First-principles data

the BCl2(AsH3) + Cl⁻ channel of DEA to gaseous BCl3(AsH3) was studied in PBE0-D3(BJ)//ωB97X-D3(BJ) (remark: not checked against measurements), where its thermochemical threshold energy at 0 K equals 0.99 eV. the gas-phase ion-pair formation e⁻ + SiMe(SH) → SiMe⁺ + SH⁻ + e⁻ was studied in CCSD(T)//ωB97X-D3(BJ) (remark: not checked against measurements), where its thermochemical threshold energy at 0 K equals 8.53 eV.